Calculated properties

r2SCAN run on TiZr2N2 (C2/m) finished: number of 4d electrons per zirconium atom in filled states = 2.7, DOS-weighted average of E − EF over occupied Zr 4d states = -2.95 eV, number of 3d electrons per titanium atom in filled states = 2.7, DOS-weighted average of E − EF over occupied Ti 3d states = -2.19 eV, number of 2p electrons per nitrogen atom in filled states = 4.1, DOS-weighted average of E − EF over occupied N 2p states = -5.10 eV